Simulation summary

InGaZnO$_{4}$ (IGZO) (P2/m, monoclinic), $\mathrm{W_{In}}$-$\mathrm{V_{Ga}}$ complex, Ga and Zn ordered in rows, charge +2, spin 1, on the In site with 6 O at a mean 2.19 Å, about C1 symmetry, nucleus: In with 6 O at 2.11 to 2.29 Å, 4.99 Å from the atom with the most spin
functional: DD-PBE0 on HSE06 geometries
quadrupolar coupling constant C$_{Q}$ of ¹¹⁵In: 214 MHz
local spin population from Voronoi analysis: -0.001 electrons